Calculated properties

Formula  System  Theory  Remark  Net s spin on the atom (in its PAW sphere) [electrons]  Net p spin on the atom (in its PAW sphere) [electrons]  Net d spin on the atom (in its PAW sphere) [electrons]
amorphous InGaZnO4  Zn atom (neighbours O at 1.93, 1.97, 2.13 and 2.26 Å; nearest metal Ga at 2.73 Å; 1.88 Å from the defect) at an O vacancy (charge +1; the missing O was bonded to 1 In, 1 Ga and 1 Zn; nearest metals Zn at 1.9 Å, Ga at 2.0 Å, In at 2.6 Å, Ga at 2.6 Å and In at 2.9 Å)  r2SCAN  a learned potential made the glass; it may ionize in a larger cell; this form is never the stable one in HSE06  0.017  0.026  0.016